First-principles data

ordered Ag2S0.5Se0.5 [P4mm]
functional: HSE06
calculated E_gap: 1.73 eV

Zn3C [R-3m]
functional: PET-OMat-S (machine-learned potential)
cell volume per atom: 14.6 Å³ per atom

Pd3Cu [I4/mmm]
functional: r2SCAN
length of lattice vector a: 3.815 Å
unit cell dimension c: 7.780 Å
mass per unit volume: 11.23 g cm⁻³
average nearest-neighbor distance: 2.698 Å

NbRh [P2/m]
functional: optPBE-vdW
DOS near EF (about ±0.2 eV): 1.036 states/eV per atom

SnAs2Se2Te2 [R3m]
functional: r²SCAN+rVV10
lowest ω_opt(Γ) (< 0 if imaginary): -64.96 cm⁻¹

Zn4Si [I4/m]
functional: PBEsol
remark: without LO-TO splitting
highest Γ-point phonon frequency: 198 cm⁻¹

K2InScS4 [P-3m1]
functional: PBEsol
static εr: 13.5

Ge3Si [P-4m2]
functional: optB88-vdW
remark: doubtful: the gap is so narrow that the bands may be crossed or inverted
calculated E_gap: 0.07 eV

GeSi3C3Sn [Pmm2]
functional: HSE06
remark: doubtful: it includes the strain energy of another functional's geometry
ΔEf: 0.17 eV/atom

HfZrTiTe5S [P1]
functional: optB86b-vdW
DOS near EF (about ±0.4 eV): 0.436 states/eV per atom

B1 magnesium sulfide
functional: HSE06
calculated E_gap: 3.79 eV

SrBa2PbTeSe3 [Pm]
functional: optB88-vdW
S-wave velocity of the polycrystalline material: 2.047 km/s
ΘD (elastic): 205.7 K

GaAl2BN4 [R3m]
functional: PET-OMat-S (machine-learned potential)
elastic constant C44: 100.7 GPa
Poisson's ratio νH in the Hill approximation: 0.314
empirical Vickers hardness estimate: 13.32 GPa
polycrystalline longitudinal sound velocity: 8.958 km/s
S-wave velocity of the polycrystalline material: 4.668 km/s
ΘD (elastic): 727.4 K

BaSrCa2Zn [P4/mmm]
functional: r2SCAN
ΔEf: -0.03 eV/atom

HfVSi2O7 [C2], under 3 GPa pressure
functional: r2SCAN
lowest ω_opt(Γ) (< 0 if imaginary): 136.9 cm⁻¹

ZrRh3 [Pm-3m], at the lattice parameters of TiRh3
functional: r2SCAN
lowest ω_opt(Γ) (< 0 if imaginary): 185.3 cm⁻¹
electron-phonon coupling strength λ: 0.325
electron mean free path (EMFP) at 300 K: 9.796 nm

BeZn2Se3 [Imm2]
functional: HSE06
calculated E_gap: 3.11 eV

BaWAs3 [C2/m], under 3 GPa pressure
functional: r2SCAN
length of lattice vector a: 16.94 Å
lattice constant b: 4.541 Å
unit cell dimension c: 7.180 Å
mass per unit volume: 6.651 g cm⁻³
average nearest-neighbor distance: 2.572 Å
minimum first-shell distance around As: 2.369 Å

LiYS2 [I-42d]
functional: r2SCAN
remark: doubtful
mh* (harmonic average over directions): 2.267 m0

Zn3PI3 [Pm], -1.2% uniaxial strain along [100]
functional: r2SCAN
remark: without LO-TO splitting
highest Γ-point phonon frequency: 381 cm⁻¹

La2InGa3Al4 [Amm2], -1.6% [001] uniaxial strain
functional: r2SCAN
lowest ω_opt(Γ) (< 0 if imaginary): 68.99 cm⁻¹

SrCdSn2P4 [I-4]
functional: HSE06
calculated E_gap: 0.98 eV

VRhSn [F-43m]
functional: HSE06
cell volume per atom: 17.9 Å³ per atom

LaY2F3At6 [Cm]
functional: rVV10
remark: without LO-TO splitting
highest Γ-point phonon frequency: 263 cm⁻¹